First-principles data

Crystal  Space group  System  Functional  Remark  Result
HfTi3Pt6  Amm2  -  r2SCAN  -  density 15.31 g/cm³; mean distance to the nearest neighbour 2.668 Å; lattice constant a 4.749 Å; lattice constant b 4.741 Å; lattice constant c 14.38 Å; mean distance from Hf to its 14 nearest neighbours 2.973 Å
HfPtCuIn  F-43m  -  r2SCAN  -  formation energy -0.6 eV per atom
LaIn2Sn  P4/mmm  Cd-for-In substitution (Cd_{In}), 1 out of 16  HSE06  -  density of states within about 0.4 eV of the Fermi level 0.423 states/eV per atom
In7AlP4As4  Pm  neutral Al-on-P antisite (site 3 of 4), 32-atom cell  r2SCAN  -  mean outward shift of the defect site's first shell of neighbours 0.082 Å; largest shift of a host atom 0.135 Å
Al2GeS  I-42d  -  rSCAN  doubtful: it includes the strain energy of another functional's geometry  formation energy -0.5 eV per atom
Cs2SrMgBr6  Fm-3m  -  WC  doubtful: it includes the strain energy of another functional's geometry  formation energy -2.0 eV per atom
RuPt2NiAl4  I4/mmm  Au-for-Ni substitution (Au_{Ni}), 1 out of 4  r2SCAN  -  lattice constant a 5.799 Å; lattice constant c 6.511 Å; mean distance from the doped site to its 14 nearest neighbours 2.854 Å; change in volume per atom 1.635 %
AgGeSiP3  Cm  -  r2SCAN  -  density of states within about 0.2 eV of the Fermi level 0.052 states/eV per atom
Si12Ge11S  P3m1  -  r2SCAN  -  lattice constant a 7.848 Å; lattice constant c 9.617 Å
BeTlCl3  C2/m  -  r2SCAN  -  volume 25 Å³ per atom
NiCu  R-3m  (10-11) surface, 8.5 Å thick film  PBEsol  -  magnetic moment 0.2 μB per atom
CaPtAl4  P2_1/m  In-for-Al substitution (In_{Al}) (4-fold site), 1 out of 16  HSE06  -  density of states within about 0.4 eV of the Fermi level 0.271 states/eV per atom